DFT results

Within r2SCAN meta-GGA, Ag3F2 (space group I4/mmm) is found to have a mean Bader charge (Ag) of 0.50 e and a mean Bader charge (F) of -0.75 e.
Within r2SCAN meta-GGA, LiOsF$_6$ (space group R$\bar{3}$, No. 148) is found to have a mean Bader charge (Li) of 0.93 e, a mean Bader charge (Os) of 2.79 e and a mean Bader charge (F) of -0.62 e.
UMg2K3S6 (space group No. 12) was studied in r2SCAN meta-GGA, where its mean Bader charge (K) equals 0.80 e, its mean Bader charge (Mg) equals 1.71 e, its mean Bader charge (U) equals 2.22 e and its mean Bader charge (S) equals -1.34 e.
Within r2SCAN meta-GGA, La3Ga3Si (space group Imm2) is found to have a mean Bader charge (La) of 1.29 e, a mean Bader charge (Ga) of -0.94 e and a mean Bader charge (Si) of -1.05 e.
Within r²SCAN+rVV10, C15H12AgF3N4O3S (space group P-1) is found to have a mean Bader charge (Ag) of 0.70 e, a mean Bader charge (C) of 0.31 e, a mean Bader charge (O) of -1.40 e, a mean Bader charge (N) of -1.29 e, a mean Bader charge (H) of 0.21 e and a mean Bader charge (S) of 3.48 e.
Rb$_{12}$O$_5$F$_2$ (space group C2/m, No. 12) was studied in r²SCAN+rVV10, where its mean Bader charge (Rb) equals 0.77 e, its mean Bader charge (O) equals -1.50 e and its mean Bader charge (F) equals -0.88 e.
Within r²SCAN+U, BaMn(CO$_3$)F$_2$ (space group P6$_3$/m, No. 176) is found to have a mean Bader charge (Ba) of 1.73 e, a mean Bader charge (Mn) of 1.58 e, a mean Bader charge (C) of 2.38 e, a mean Bader charge (O) of -1.34 e and a mean Bader charge (F) of -0.84 e.
NbFeRh2 (space group P4/mmm) was studied in r2SCAN meta-GGA, where its mean Bader charge (Nb) equals 1.35 e, its mean Bader charge (Fe) equals 0.30 e and its mean Bader charge (Rh) equals -0.83 e.
MnNiRhSn (space group F$\bar{4}$3m, No. 216) was studied in r2SCAN meta-GGA, where its mean Bader charge (Mn) equals 0.77 e, its mean Bader charge (Ni) equals -0.28 e, its mean Bader charge (Rh) equals -0.95 e and its mean Bader charge (Sn) equals 0.45 e.
Within r2SCAN meta-GGA, strontium orthogermanate (Sr$_2$GeO$_4$) (space group I4/mmm, No. 139) is found to have a mean Bader charge (Sr) of 1.59 e, a mean Bader charge (Ge) of 2.50 e and a mean Bader charge (O) of -1.42 e.
Within r2SCAN meta-GGA, MnNi$_2$ (space group C2/m, No. 12) is found to have a mean Bader charge (Mn) of 0.62 e and a mean Bader charge (Ni) of -0.31 e.
SrAuBi$_2$ (space group Cmcm, No. 63) was studied in r²SCAN+rVV10, where its mean Bader charge (Sr) equals 1.44 e, its mean Bader charge (Au) equals -0.97 e and its mean Bader charge (Bi) equals -0.23 e.